Calculated properties

At the DFT-r2SCAN level, an O atom (bonded to 3 In and 1 Ga; 3.46 Å from the defect) at interstitial H (charge -1; as H on metal; nearest metals In at 1.8 Å, In at 1.9 Å, In at 2.7 Å, In at 3.0 Å and Zn at 3.2 Å) in amorphous 3:2:1 indium-gallium-zinc oxide (remark: not checked against measurements; a learned potential made the glass; usually not the lowest form at this charge; without the cell's charged background, about 0.2 eV higher per unit of positive charge; with the core hole its sign may differ) shows an O 1s binding energy shift without final-state effects, relative to the O average in the defect-free film of -0.11 eV and an initial-state contribution to the O 1s binding energy shift, referenced to the same atom with no defect present of -0.05 eV. According to r2SCAN+rVV10, the reaction MeOH → OMe* + H* (dissociative adsorption) on clean AlN(10-10) (0.93 nm² cell) (remark: not checked against measurements) has an E_ads before reaction (negative = bound) of -1.63 eV and an energy of reaction, from isolated reactants to product of -3.12 eV. At the HISS level, a Si vacancy with added H near the interface of Si4O5N2 on Si(001) (1.0 Å into the Si from interface 1) (remark: one site in one model; its rebonding leaves an atom further out short of a bond; the passivant doesn't stay bonded at the defect; not checked against measurements) shows an energy released on binding a free H atom, with the defect in charge state +2 both before and after of 2.38 eV. According to rev-vdW-DF2, an ordered monolayer of the alcohol C18H38O (R-OH → RO* + H*, R = octadecyl, H* on a surface anion) on clean rutile SnO2(110) (2.33 molecules per nm², 1 per cell) (remark: sensitive to the slab's thickness) has a number of gauche defects in the tails of 0 per cell, an average number of bonds formed with the substrate of 1 per molecule and an adsorbate–surface O–Sn bond length of 2.05 angstrom. According to HSE06 on r2SCAN+rVV10 geometries, tetragonal (P42/nmc) ZrO2 with Ce on 6.25% of the cation sites (clamped to the polar phase's (111) plane at +1% biaxial strain, in its own lowest orientation, one quasi-random Zr30Ce2O64 cell) (remark: the same calculation in r2SCAN+rVV10 missed its lab check) has an energy relative to the polar o-phase (Pca2_1) film of 21.4 meV per formula unit. According to r2SCAN-D4/SMD//B3LYP-D4, Si–As bond cleavage in SiF3–AsH2 (cluster model of As-doped Si) by aqueous OH⁻ (3 further explicit waters, etchant at 1 mol/L, associative path) (remark: this method missed its lab check) has an activation free energy at 25 °C (largest rise from the reactants or any earlier minimum) of 39.3 kJ mol⁻¹ and a log₁₀(k_TST/s⁻¹) per bond (25 °C, [etchant] = 1 M) of 5.9. According to LAK on r2SCAN geometries, an H atom (of a hydroxyl; nearest O at 1.018 and 1.58 Å; its O has In at 2.13 Å (which has 5 O), Zn at 2.25 Å (4 O), In at 2.28 Å (6 O)) at interstitial H (charge +1; as a hydroxyl; nearest metals In at 2.5 Å, In at 2.6 Å, Zn at 2.7 Å, In at 2.8 Å and Zn at 2.9 Å) in amorphous In-Zn-O with In:Zn = 2:1 (remark: such values missed their lab check, which had only other elements; a learned potential made the glass) has a quadrupolar coupling C_Q(²H) of 0.149 MHz and a ηQ of 0.12. According to DFT-PBEsol, a substrate-free layer, 1.19 nm thick, parallel to the (0001) plane of Co (cobalt) (space group P63/mmc) (6 atomic layers, with 9.6 F atoms/nm² adsorbed in an ordered layer on the top face) (remark: this method missed its lab check on elements' work functions) has a work function Φ averaged over both faces of 5.56 eV. At the r2SCAN-D4/SMD//B3LYP-D4 level, the oxidation of the Ga–Sb bond in the GaSb cluster model GaCl2(H2O)-SbH2 by Br2 in aqueous solution (3 further explicit waters, etchant at 1 mol/L, multistep oxidation) (remark: this method missed its lab check; a deeper minimum may come first, from which it would be higher; rough, as its top isn't a saddle; the metal has fewer neighbors than in many solids, so may react far more easily than its film; the metal may hold too few waters; ωB97M-V's barriers on metals are below measured ones) shows an activation free energy at 25 °C (largest rise from the reactants or any earlier minimum) of 9.1 kJ mol⁻¹ and a log₁₀(k_TST/s⁻¹) per bond (25 °C, [etchant] = 1 M) of 11.2. According to PW6B95-D3(BJ)//ωB97X-D3(BJ), the gas-phase ligand exchange between Ta(N(CH3)2)5 and SiH2Cl2 yielding Ta(N(CH3)2)4(SiHCl2) and HN(CH3)2 (remark: not checked against measurements) has a heat of reaction ΔH at 298 K of 35.6 kJ mol⁻¹. At the r2SCAN+rVV10 level, the ligand transfer F* + CH3COCl → Cl* + CH3COF, which hands Cl to a top Zn atom (originally bonded to 4 F and 1 O) on fluorinated wurtzite ZnO(10-10), with 11.9 F per nm² (1.34 nm² cell) (remark: the surface is metastable, as it has a lower form) shows a ZPVE correction to the saddle-point energy relative to isolated reactants of 0.00 eV and a zero-point energy correction to the reaction energy, from separated reactants to separated products of 0.02 eV. At the r2SCAN ΔSCF level, a Zn atom (neighbours O at 1.87, 1.94 and 1.95 Å; nearest metal Zn at 2.79 Å; 2.41 Å from the defect) at an O vacancy (charge +2; the missing O was bonded to 4 Zn; nearest metals Zn at 2.1 Å, Zn at 2.4 Å, Zn at 2.5 Å, Zn at 2.5 Å and Zn at 3.0 Å) in amorphous Ga-Zn-O with Ga:Zn = 1:5 (remark: not checked against measurements; a learned potential made the glass; without the cell's charged background, about 0.2 eV higher per unit of positive charge) shows a Zn 2p binding energy relative to the average for zinc in the defect-free film of 1.08 eV. According to HSE06-D3(BJ)//r2SCAN+rVV10 with a CCSD(T) cluster correction, the reaction O-ZnCl* + H2O → O-Zn(OH)* + HCl (co-reactant's ligand exchange; following O-H* + ZnCl2 → O-ZnCl* + HCl; the grafted Zn is bonded to one O and one OH of the surface) on α-cristobalite SiO2(101) with a single-silanol surface concentration of 4.9 × 10¹⁴ cm⁻² (1.63 nm² cell) (remark: r2SCAN+rVV10 missed its lab check on barriers) has a barrier height ΔE‡ referenced to the adsorbed reactant state of 1.77 eV, a barrier height measured from the separated reactants of 0.71 eV, a reverse barrier from the adsorbed products of 0.20 eV and an overall energy barrier including desorption (largest rise from any state to a subsequent one) of 1.94 eV. According to DFT-r2SCAN, the F-43m ZnSe host with chlorine incorporated at 1.56% of the selenium lattice positions (3.4×10²⁰ cm⁻³) (periodic array of neutral dopants, at the undoped r2SCAN lattice, no spin-orbit coupling) (remark: not checked against measurements) has a number of free electrons per dopant atom of 1. According to DFT-r2SCAN, cleavage along the (10-10) plane of SiC (silicon carbide) (space group P63mc) (6H polytype, a cut that shares one atomic plane's atoms between the two sides, with Si and C outermost on both sides) (remark: this cut was chosen for its relaxed work, and a flat one may break fewer bonds) has a broken-bond density of 12.9 per nm². At the LDA on r2SCAN+rVV10 geometries level, a free-standing brookite TiO2 nanosheet with (010) faces and 6 cation layers (indexed on a 9.2 × 5.4 × 5.1 Å cell, with 2 H2O taken up on each face per 47 Å² cell) (remark: not checked against measurements; these methods wrongly put other TiO2 phases below rutile) shows a relative energy (bulk P42/mnm rutile plus free H2O at 0 K taken as zero) of -8.4 meV per cation and an E_bulk(parent crystal) − E_bulk(rutile, P42/mnm) of -31.7 meV per cation. According to r2SCAN+rVV10, strontium-doped HfO2 in the polar Pca2_1 phase, Sr on 6.25% of cation sites with compensating V_O on 3.12% of O sites ((111) film at 0% biaxial strain, one quasi-random Hf30Sr2O62 cell, uniform polarization reversal through the tetragonal structure) (remark: the tetragonal structure is distorted) has a volume per cation site (TS) of 33.69 Å^3 and a theoretical electronic band gap (at the transition state) of 4.2 eV. At the r2SCAN on r2SCAN+rVV10 geometries level, a surface Ti atom (bonded to 5 N and H; 0.2 Å below the adsorbate-free surface's top heavy atom) beside the adsorbed product of the step Ta(NtBu)(NEt2)3 → Ta(NtBu)(NEt2)2* + NEt2* on clean TiN(100) (coverage 0.86 per nm²) (remark: the product may have lower forms) shows an atoms-in-molecules (AIM) charge on Ti in the ground state of 1.79 e and an atoms-in-molecules (AIM) charge on Ti with the core vacancy present and its charge counted of 1.42 e. At the DFT-r2SCAN level, Sn substituting for In at the In core of a 30° Shockley partial in InP (indium(III) phosphide) (space group F-43m) (Burgers vector 1/6⟨112⟩, line along ⟨110⟩, glide plane (111), core structure: glide set, with its core atoms paired along the line, one defect per 16.7 Å of line) (remark: this method missed its lab check in Si; includes the potential of a charged line, which depends on the cell) shows an Eb to the dislocation (Eb > 0 attractive), EF − E_VBM = 0.56 eV of 0.74 eV and an Eb to the dislocation (Eb > 0 attractive), EF − E_VBM = 1.01 eV of 0.74 eV. At the LAK on r2SCAN geometries level, a Zn atom (bonded to 4 O; to 5 O without the defect; 2.56 Å from the defect) at an O vacancy holding two H (charge 0; as two H on metals; the missing O was bonded to 4 Zn; nearest metals Zn at 1.7 Å, Zn at 2.0 Å, Zn at 2.1 Å, Zn at 2.6 Å and In at 3.1 Å) in amorphous In-Zn oxide (In:Zn = 1:5) (remark: such values missed their lab check; a learned potential made the glass) shows a ⁶⁷Zn C_Q of -25.5 MHz. At the DFT-r2SCAN level, an O atom (bonded to 2 In and 2 Zn; 3.54 Å from the defect) at interstitial H (charge +1; as a hydroxyl; nearest metals In at 2.3 Å, In at 2.6 Å, In at 2.7 Å, In at 2.9 Å and In at 3.3 Å) in amorphous In-Ga-Zn oxide (In:Ga:Zn = 3:1:1) (remark: not checked against measurements; a learned potential made the glass; includes a lasting rearrangement of the glass; without the cell's charged background, about 0.2 eV higher per unit of positive charge; with the core hole its sign may differ) shows an O 1s binding energy shift without final-state effects, relative to the O average in the defect-free film of -0.19 eV and an initial-state contribution to the O 1s binding energy shift, referenced to the same atom with no defect present of 0.25 eV. At the RPBE//r2SCAN+rVV10 level, the etch step *InF3 + *O + HF(g) + H2O(g) → *InF3-F + *O-H + H2O(g) (HF splitting its H-F bond over InF3 and O, with H2O as the proton's relay) on fluorinated bixbyite In2O3(111), with 10.1 F per nm² (at a site with one In that starts bonded to O at 2.09, O at 2.17, O at 2.29, F at 2.11, F at 2.16 and F at 2.24 Å, 1.78 nm² cell) (remark: not checked against measurements; a surface atom is also pulled from its site; the surface has many forms, and lower ones may exist) shows a ΔE_rxn with reactants and products at infinite separation of 0.04 eV, an adsorbed product complex energy with respect to the isolated reactants of -0.36 eV and a desorption energy of the gas-phase product of 0.40 eV. According to r2SCAN+rVV10, the band of the Ga-O stretch of O bonded to Ga and Si (mixed with the Si-O stretch of O bonded to Ga and Si; one mode per cell) at the reacting site after the step O-H* + SiH3(NiPr2) → O-SiH3* + HNiPr2 on amorphous InGaZnO4 with 6.9 OH per nm² (1.2 nm² cell) (remark: not checked against measurements; one small patch, and a learned potential made the glass; the product may have lower forms) has an integrated IR absorption intensity per cell, polarised along the surface normal of 3.6 km/mol. At the r2SCAN + transition-state theory level, H interstitial in amorphous In-Ga-O (In:Ga = 2:1) (mean over sites) (remark: a learned potential made the glass; not checked against measurements; in r2SCAN it would probably ionise first at some sites; leaves out hops that are too fast for the theory, which lowers the mean) shows a lg(k/s⁻¹) for the lowest-barrier H jump from metal to metal at 400 °C in charge state -1 of 7.1.